Q: What does PBE0@PBE give for the (100) surface of SrCaH4 [Pmn21] (3.7 Å film)?
A: The ionization potential is 6.18 eV.

Task: estimate the HSE06@PBE result for the (11-20) surface of Ca2NCl [R-3m] (9.0 Å film).
Answer: ionization potential 3.56 eV

Q: What does PBE+D3(BJ) give for a sheet of SSeW [P3m1, No. 156] (3 layers) (remark: doubtful)?
A: The ionization potential is 4.46 eV.

Q: What does PBEsol+D3(BJ) give for a sheet of AsB?
A: The ionization potential is 4.96 eV.

Task: estimate the r²SCAN result for a sheet of ordered Zr0.75Ti0.25Se2 [Pmm2, No. 25] (1 layer) (remark: doubtful).
Answer: ionization potential 6.10 eV

Task: estimate the PBEsol result for a (11-20) slab of AlAs2Sc [R-3m, No. 166] (7.6 Å film).
Answer: ionization potential 4.31 eV

Task: estimate the r²SCAN result for a (001) slab of rutile HfO2 [P4_2/mnm, No. 136] (8.0 Å film).
Answer: ionization potential 5.45 eV

Q: What does r²SCAN give for a (001) slab of orthorhombic AsZn (7.6 Å film)?
A: The ionization potential is 4.97 eV.

Q: What does r²SCAN give for a (010) slab of O4SiTi [Cmmm, No. 65] (6.3 Å film)?
A: The ionization potential is 8.06 eV.

Task: estimate the PBEsol+D3(BJ) result for a sheet of OSb2Te2 [C2/m, No. 12] (2 layers).
Answer: ionization potential 4.40 eV

Q: What does PBE give for a (0001) film of Al2O3 (about 9 Å thick, with Ga for the outermost Al)?
A: The ionization potential is 6.29 eV.

Task: estimate the HSE06@PBE result for a (110) slab of MgPb2SeTe2 [I4mm, No. 107] (6.3 Å film).
Answer: ionization potential 4.80 eV